Calculated properties

* hexagonal CrBe2C2 (space group P63/mmc, No. 194): DFT (r2SCAN) shear modulus 208 GPa, Young's modulus 468 GPa